DFT results

Compound  Space group  Functional  Remark  Excess enthalpy over a mechanical mixture of P3m1 TiSi<sub>3</sub>O<sub>8</sub> and P3m1 TiSn<sub>3</sub>O<sub>8</sub> [meV atom⁻¹]
TiSnSi2O8  P3m1  r2SCAN  doubtful: the cell and its end members may not have kept one structure  0.252